When monoclinic Sn6S3SeTe2 in C2/m, no. 12 is calculated with rev-vdW-DF2, the volume is 28.6 Å³/atom.
When a two-dimensional (2D) nanosheet of InS is calculated with PBEsol, the electron affinity is 4.49 eV.
We ran PBEsol on tetragonal Mg4SSeTe2 in P-42m, no. 111 (+1% biaxial (001) strain at constant perpendicular cell length) and found that its static dielectric constant is 7.8.
We ran PET-MAD-S 1.6 (machine-learned potential) on monoclinic W2HfSnSe8 in C2/m, no. 12 and found that its bulk modulus is 35 GPa.